Q: What does r²SCAN+SOC give for a neutral V<sub>Li</sub> center in BiTlLiCs in R3m (32-atom cell, from the pure elements) (remark: doubtful: it includes the strain energy of another functional's geometry)?
A: The formation enthalpy is 0.89 eV.